Computed values

| Compound | Space group | System | Method | Remark | Result |
|---|---|---|---|---|---|
| Fe5GaAl4 | P4/mmm | (110) surface, 8.1 Å film | r2SCAN | - | density of states within about 0.2 eV of the Fermi level 0.612 states/eV per atom; spin polarisation near the Fermi level -36.53 %; largest spin moment on one atom 2.642 μB |
| Ta2Co3Ru | R-3m, #166 | - | PET-OMat-S (machine-learned potential) | - | bulk modulus 239 GPa |
| MgRh3In2 | P-3m1 | (11-20) surface, 8.9 Å film | r2SCAN | - | density of states within about 0.2 eV of the Fermi level 0.497 states/eV per atom |
| ZnCN2 | R-3m, #166 | neutral interstitial F (F_i), 32-atom supercell | r2SCAN | doubtful | net spin moment of the cell 1 μB; largest spin moment on one atom 0.255 μB |
| In5GeS4 | I4/m, #87 | - | AM05 | - | density of states within about 0.4 eV of the Fermi level 0.253 states/eV per atom |
| ScAgSe2 | P212121, #19 | (001) slab, 13.1-Å-thick slab | r²SCAN+SOC | - | electron affinity 4.96 eV |
| Mg4In3 | P63/m, #176 | Cu atom occupying a Mg lattice site (CuMg) (next to 9 In and 3 Mg), site fraction 1/16 | PBEsol | - | density of states within about 0.4 eV of the Fermi level 0.393 states/eV per atom |
| HfGeSi2O8 | Cmm2, #35 | N atom occupying an O lattice site (NO) (next to 1 Ge, 1 Hf and 1 Si), site fraction 1/16 | SevenNet-l3i5+D3(BJ) (machine-learned potential) | - | substitution energy 4.68 eV |
| SrNiGe2 | R-3m, #166 | (11-20) slab, 6.0-Å-thick slab | HSE06 | - | calculated band gap 0.00 eV |
| Hf3V8Mo | Cm | neutral Hf vacancy (next to 3 Hf, 1 Mo and 12 V), 36-atom cell, from the pure elements | PET-MAD-S 1.6 (machine-learned potential) | - | defect formation energy 4.38 eV |
| NiB | C2/c, #15 | neutral interstitial H (H_i), 32-atom simulation cell, B-rich chemical potentials | PET-OMAD-S (machine-learned potential) | - | defect formation energy 1.13 eV |
| Ba4CuAu2 | C2/m, #12 | - | PBEsol | - | transverse speed of sound in a polycrystal 1.241 km/s; elastic Debye temperature 123.5 K |
| ScRu2Bi | Fm-3m, #225 | (110) slab, 9.1-Å-thick slab | r2SCAN | - | mean distance to the nearest neighbour 2.702 Å; distance between the film's outermost nuclei 7.238 Å; shortest distance between two atoms 2.626 Å |
| HfTi5C3 | C2/m, #12 | Mo atom occupying a Hf lattice site (MoHf), site fraction 1/4 | PBEsol | - | substitution energy 0.03 eV |
| 4H-SiC | - | As atom occupying a Si lattice site (AsSi) (site 2 of 2), site fraction 1/16 | MACE-MPA-0 (machine-learned potential) | - | substitution energy 2.79 eV |
| HfMoSb4 | Cm | (010) surface, 3.6 Å film | HSE06 | doubtful: it includes the strain energy of another functional's geometry | surface energy 1.03 J/m² |
| CaPd2PAs | I4mm | - | HSE06 | doubtful: it includes the strain energy of another functional's geometry | energy of formation -0.92 eV per atom |
| MgCu5Ga2 | P4/mmm | neutral O interstitial, 32-atom cell, from the pure elements | MACE-MPA-0 (machine-learned potential) | - | defect formation energy -2.06 eV |
| La2Au4Ga3Si | P-4m2 | neutral La-on-Ga antisite (4-fold site), 30-atom cell | r2SCAN | - | density of states within about 0.4 eV of the Fermi level 0.448 states/eV per atom |
| Ti2Pd3In | P-3m1 | Zn substituting for Pd (next to 1 In, 6 Pd and 7 Ti), 1 in 18 | r²SCAN+rVV10 | - | substitution energy 0.37 eV |
| MgAlSbTe | Cm, #8 | - | HSE06 | - | calculated band gap 2.09 eV |
| Ti4TaAl5 | P4/mmm, #123 | - | r²SCAN+SOC | - | density of states within about 0.4 eV of the Fermi level 0.736 states/eV per atom |
| MgPbSSe | P-6m2 | (11-20) surface, 9.9 Å film | PBEsol | - | electron affinity 4.11 eV |
| La2AsP | P4/mmm, #123 | - | r2SCAN | - | lattice constant a 4.336 Å; lattice constant c 6.133 Å; density 5.525 g/cm³; mean distance to the nearest neighbour 3.066 Å; mean distance from P to its 6 nearest neighbours 3.066 Å |
| Ba5Al5P | P-6m2, #187 | neutral Ba vacancy (VBa) (9-fold site), 44-atom cell, chemical potentials of the pure elements | rVV10 | doubtful: it includes the strain energy of another functional's geometry | defect formation energy 0.58 eV |
| Ca3Cu2 | P4/mbm, #127 | Sc atom occupying a Ca lattice site (ScCa) (6-fold site), site fraction 1/18 | PBEsol | - | substitution energy 0.21 eV |
| KV3Sb5 | P6/mmm | neutral Sb vacancy (6-fold site), 27-atom cell, from the pure elements | PBEsol | - | defect formation energy 3.67 eV |
| Ag2GeSeTe2 | Cmc21, #36 | - | GW (G₀W₀@r²SCAN) | - | calculated band gap 0.56 eV |
| YNi2In | P63/mmc, #194 | (10-10) slab, 7.5-Å-thick slab | MACE-MPA-0 (machine-learned potential) | - | surface energy 1.41 J/m² |
| NaSbSe2 | C2/m, #12 | - | TASK | - | mean electron mass 0.23 electron masses |
| MgZnO2 | C222, #21 | In atom occupying a Zn lattice site (InZn) (site 2 of 2), site fraction 1/12 | optB86b-vdW | doubtful: it includes the strain energy of another functional's geometry | substitution energy 1.13 eV |
| Zr2PtAu3 | P4mm, #99 | Hf atom occupying a Zr lattice site (HfZr) (next to 6 Au and 4 Pt), site fraction 1/8 | mBEEF | - | density of states within about 0.4 eV of the Fermi level 0.346 states/eV per atom |